Calculated properties

Formula; Space group; Case; Method; Remark; Highest optical phonon frequency at Γ [1/cm]
SnGeSi₆; P4̄2m; -; DFT (PBEsol); without LO-TO splitting; 465
InAlPAs; Pmm2; +0.75% uniaxial strain along [001]; HSE06 hybrid DFT; without LO-TO splitting; 418
Al3BN2As2; P3m1; -; DFT (PBEsol); without LO-TO splitting; 863
K2AgI2Br; Immm; on the lattice of K2NaI2Br; r2SCAN meta-GGA; without LO-TO splitting; 128
In₃Ga₂As₂Bi₃; R3m; on the lattice of In3Ga2As2Sb3; SevenNet-0 (machine-learned potential); without LO-TO splitting; 216
Fe2P-type CoNiP; -; -; SevenNet-0 (machine-learned potential); without LO-TO splitting; 378
ScAlN₂; R3̄m; at 16 GPa; DFT (PBEsol); without LO-TO splitting; 732
Ga2AlBAs4; P-42m; -; DFT (PBEsol); without LO-TO splitting; 529